DFT results

- wurtzite GaN (space group P6_3mc), Al_Ga–Li_i pair, charge state +1: r2SCAN meta-GGA (remark: such values missed their lab check, which had only other elements) average initial-state Ga 2p core-level shift (CLS, binding-energy scale) from pristine bulk for 2 atoms in the shell 2.0 Å from the defect center, lower in value of the shell's 2 environments 0.63 eV, initial-state Ga 2p core-level binding energy shift relative to the pristine crystal for an atom 2.0 Å from the defect center (higher value of 2 inequivalent site types at that distance) 0.70 eV, initial-state Ga 2p ΔBE referenced to the defect-free host (1 atom, distance to defect center 3.8 Å, algebraic minimum over 2 nonequivalent sites at that distance) 0.59 eV, initial-state ΔEB(Ga 2p) w.r.t. perfect crystal (avg. of 2 atoms at r = 3.8 Å from defect center, higher-valued of 2 site types at this r) 0.66 eV